Within r2SCAN+rVV10, Fe2B3 (Cmcm, no. 63) is found to have a total magnetic moment per atom of 0.80 μB per atom.
Within r2SCAN, NbPt2Ni (I4/mmm, no. 139) (in the unit cell of HfPt2Ni) is found to have an aggregate shear-wave velocity V_S of 2.570 km/s and a Debye temperature derived from elastic moduli of 345.5 K.
NS2 (P4_2nm, no. 102) (external pressure of 2 GPa) was studied in r2SCANh, where its calculated band gap equals 1.89 eV.
Ag3InAl2Se6 (I2_12_12_1, no. 24) was studied in MACE-MPA-0 (machine-learned potential), where its Debye temperature derived from elastic moduli equals 190.4 K.
Within PET-MAD-S 1.6 (machine-learned potential), Ge2Sn7C3 (Cm, no. 8) (remark: without LO-TO splitting) is found to have a highest-frequency Γ mode without LO–TO splitting of 640 1/cm.
ZrVS3Se (Pm, no. 6) was studied in rVV10, where its cell volume per atom equals 21.2 Å3/atom.
YCoZn4 (F-43m, no. 216) (external pressure of 10 GPa) was studied in optPBE-vdW (remark: doubtful: the gap is so narrow that the bands may be inverted), where its average electron effective mass equals 0.81 m_e.
Within MACE-MPA-0 (machine-learned potential), Co5NiTe8 (F-43m, no. 216) is found to have a speed of sound (longitudinal, polycrystalline) of 4.291 km/s, an aggregate shear-wave velocity V_S of 2.264 km/s and a Debye temperature derived from elastic moduli of 272.4 K.
zinc aluminum selenide (R-3m, no. 166) ((0001) biaxial strain, ε = +1%) was studied in r2SCAN-L, where its average electron effective mass equals 0.19 m_e.
ordered In0.25Al0.75Te (P6_3mc, no. 186) was studied in SCAN, where its photon energy at which the absorption coefficient reaches 10 μm⁻¹ equals 2.679 eV, its reflectivity at 589 nm equals 28.75 %, its refractive index at 589 nm equals 3.312, its absorption index k at 589 nm equals 0.034, its refractive index at 193 nm equals 1.090 and its absorption index k at 193 nm equals 2.425.
Within PBEsol+D3(BJ), NbPt3 (Pm-3m) is found to have a lowest zone-center optical phonon frequency (negative if imaginary) of 117.0 1/cm.
Within PBEsol, Ti3Nb2V2N7 (R3m, no. 160) (external pressure of 5 GPa) is found to have a density of electronic states g(E) within roughly 0.4 eV on either side of the Fermi level of 0.555 states/eV per atom.
Y2PbC (P6_3/mmc, no. 194) (in the unit cell of Y2SnC) was studied in PBEsol, where its calculated band gap equals 0.00 eV.
TiCo4Cu (F-43m, no. 216) was studied in PBEsol, where its cell volume per atom equals 11.4 Å3/atom.
Within rigid-ion Morse (force field), hexagonal delafossite ScCuO2 (+2.4% shear, axes [1-100] and [11-20]) is found to have an E_strain of 1.784 meV/atom and a shear stress of 1.877 GPa.
Within PBEsol+DMFT, MoSe2 (P-3m1) (on the lattice of NbSe2) is found to have a largest long-lived d-shell local moment in the paramagnetic state of 0.212 μ_B, a max. instantaneous d moment of 1.854 μ_B and a ratio of the quasiparticle effective mass to the band mass of 1.163.